Task: estimate the SevenNet-0 (machine-learned potential) result for IrAu3N (Pm-3m).
Answer: atomic volume 15.9 Å³/atom

Task: estimate the GW (G₀W₀@LDA) result for ordered Sn0.5Si0.5O2 (I-4).
Answer: calculated energy gap 6.09 eV